| compound | symmetry | system | method | surface relaxation Δz of the outer O atoms (relative to the slab center, outward positive) [Å] |
|---|---|---|---|---|
| Sc16O15(0001) | R-3m | terminated by half a plane of O over 4 Sc | r2SCAN meta-GGA | -0.33 |